According to r2SCAN, LaCu3Al2 (space group Cmmm, #65) has a r2SCAN resistivity of a square wire of width 8 nm at 300 K of 22.8 uOhm cm.
According to r2SCAN, Ta2W5 (space group R-3m, #166) has a r2SCAN resistivity of a square wire of width 8 nm at 300 K of 16.3 uOhm cm.
At the r2SCAN level, YZr2N3 (space group P-3m1, #164) shows a r2SCAN resistivity of a square wire of width 8 nm at 300 K of 30.0 uOhm cm.